First-principles data

compound	symmetry	functional	remark	energy of mixing from MgAgSe2O6 and MgAgS2O6 in the C2/m structure [meV/atom]
MgAgSeSO₆	#8	r²SCAN	doubtful: the cell and its end members may not have kept one structure	37.15